Simulation summary

3C-SiC | GLLB-SC | electron effective mass: 0.30 m_e [lab value: electron mass = 0.31 m_e (zincblende)]
CsAuSeS (space group Pmc2₁, #26), 2 + 2 superlattice | DFT-PBEsol | electron effective mass: 0.56 m_e
BiSbTe₂Se₂ (space group C2/m, #12), 2 + 2 superlattice | WC (remark: doubtful: the gap is so narrow that the bands may be inverted) | electron effective mass: 0.18 m_e
LuHBr₂ (space group P6₃/mmc, #194) | r²SCAN+D3(BJ) | electron effective mass: 0.81 m_e
AlN | AK13 | electron effective mass: 0.35 m_e
cristobalite-type GeO₂ (space group P4₁2₁2, #92) | DFT-HSE06 | electron effective mass: 0.45 m_e
Cd3MgS4 (space group R3m) | DFT-PBEsol | electron effective mass: 0.15 m_e
CsCu₂Cl₂I (space group P2₁/m, #11) | DFT-PBEsol | electron effective mass: 0.37 m_e
HfTiFe₃As₂ (space group R3m, #160), 2 + 2 superlattice | vdW-DF2 (remark: doubtful) | electron effective mass: 6.87 m_e
scheelite-type SrMoO4 (space group I41/a) | MS-PBEl | electron effective mass: 2.54 m_e
In2H2SeS (space group P-1), 2 + 2 superlattice | DFT (LDA) | electron effective mass: 0.24 m_e
Na₂SrSeS (space group P3m1, #156), 1 + 1 superlattice | DFT-HSE06 | electron effective mass: 0.26 m_e
K₆OS₂ (space group P-3m1, #164) | DFT-PBEsol | electron effective mass: 0.33 m_e
MgCdZnHgSe4 (space group Pmm2), 1 + 1 superlattice | DFT-HSE06 | electron effective mass: 0.12 m_e
AlGaS₂Te (space group Imm2, #44), 1 + 1 superlattice | AM05 | electron effective mass: 0.36 m_e
CuAgAl₂O₄ (space group R-3m, #166), 1 + 1 superlattice | BLYP | electron effective mass: 0.73 m_e
LaLuO₃ (space group P2/c, #13), 2 + 2 superlattice | DFT-HSE06 | electron effective mass: 1.45 m_e
Ca₂Sn₄Se₃S₃ (space group P2/c, #13), 2 + 2 superlattice | DFT-HSE06 | electron effective mass: 0.21 m_e
SnS2 (space group I-42d) | TASK | electron effective mass: 0.69 m_e
NaLiSc₂S₄ (space group P3m1, #156), 1 + 1 superlattice | AM05 | electron effective mass: 0.75 m_e
scheelite-type HfGeO₄ | DFT-PBEsol | electron effective mass: 0.73 m_e
HfAuIn (space group F-43m, #216) | HLE16 | electron effective mass: 0.23 m_e
FrCsPtH₂ (space group P4/mmm, #123), 2 + 2 superlattice | DFT-PBEsol | electron effective mass: 0.44 m_e
Li₃AgH₄Se₂S₂ (space group P2, #3), 2 + 2 superlattice | DFT-r2SCAN | electron effective mass: 0.41 m_e